LaPt$_3$Zn$_2$ [#191]
functional: BEEF-vdW
electronic density of states near the Fermi level (within about 0.2 eV): 0.420 states/eV per atom

AgGaIrTi [#216], with the lattice vectors of TiIrCuGa
functional: DFT-LDA
electronic density of states near the Fermi level (within about 0.2 eV): 0.797 states/eV per atom
mean Fermi speed: 2.951 10⁵ m/s